We ran rev-vdW-DF2//r2SCAN+rVV10 on the ligand transfer F* + Al(CH3)3 → CH3* + AlF(CH3)2, which hands CH3 to the added Al atom (originally bonded to 5 F; already with 2 CH3 in place of as many F) on α-AlF3(01-12) with an added AlF3 monomer (surface unit cell of 1.92 nm²) (remark: not checked against measurements; other bonds change too; the product has a lower form) and found that its ΔE (separated reactants → separated products) is 1.30 eV and its reaction energy of the product desorption step is 2.22 eV. When an As vacancy near the interface of Al2O3 on an As-terminated In0.5Ga0.5As(001) surface (6.8 Å into the In0.5Ga0.5As from interface 1, the upper As-terminated (001) face of In0.5Ga0.5As against Al2O3, site bonded to 2 Ga + 2 In) is calculated with DFT-HSE06 (remark: one site in one model; one charge is only metastable; the defect moves or rebonds away from this site; includes a wider rearrangement of the stack; not converged with the cell's size; this method missed its lab check), the Franck–Condon (vertical) charge transition level, -2 → -3, above the In0.5Ga0.5As valence band edge is 1.00 eV, the relaxation energy after the vertical transition from charge -2 to -3 is 0.27 eV, the Franck–Condon (vertical) charge transition level, -3 → -2, above the In0.5Ga0.5As valence band edge is 0.55 eV, the relaxation energy after the vertical transition from charge -3 to -2 is 0.18 eV and the mass-weighted atomic displacement on charge capture or emission, ΔQ (-2/-3) is 5.5 amu^½ Å.